r2SCAN+SOC predicts that negative charge carriers (e⁻) in orthorhombic SnCdCu2Te2Se2 [Fmm2] (remark: The undoped crystal's own electrons and holes change the coefficient by 10 μV/K or more up to 10¹⁹ per cm³ at 300 K, up to 10¹⁹ at 600 K and up to 10²⁰ at 900 K, and the second set's often at heavier doping and lower temperature too. Those values hang on the overlap, and on giving electrons and holes the same relaxation time. r2SCAN can close a real gap. HSE06 gives these bands a gap of 0.39 eV) has a S (600 K, doping 1e+18 cm⁻³) of -37 μV K⁻¹, a S (600 K, doping 1e+19 cm⁻³) of -60 μV K⁻¹ and a S (600 K, doping 1e+20 cm⁻³) of -83 μV K⁻¹.